Within transition-state theory on ωB97M-V//r2SCAN+rVV10, the reaction O-[C5H10F3Si]* + Ru(EtCp)2 → O-Ru(EtCp)* + [C5H10F3Si]EtCp (Ru(EtCp)2 = bis(ethylcyclopentadienyl)ruthenium) at a full inhibitor layer of (dimethylamino)dimethyl(3,3,3-trifluoropropyl)silane (bound by SiMe2(C2H4CF3)(NMe2) + H* → SiC5H10F3* + C2H7N; 0.7 per nm²) on methylated amorphous SiO2 (a model of SiOCH), with 2.8 Si-CH3 and 1.4 OH per nm² (1.45 nm² cell, gas at 10 Pa) (remark: not checked against measurements; a higher saddle may lie on the way; from a constrained structure, not a true saddle; one patch of a glass that a learned potential made; the slab may have a lower form; with estimated vibrations) is found to have a log10 of net reaction events per site per second at 150 °C, disregarding competing reactions of -40.9, a log10 of net reaction events per site per second at 250 °C, disregarding competing reactions of -32.3 and a log10 of net reaction events per site per second at 350 °C, disregarding competing reactions of -26.4.

a single Ru adatom on Mo(110) with Si in a quarter of its top layer was studied in GGA-PBEsol (remark: not checked against measurements; the added element's arrangement is assumed), where its lowest-barrier direction's hop activation energy equals 0.972 eV and its surface exchange barrier equals 0.808 eV.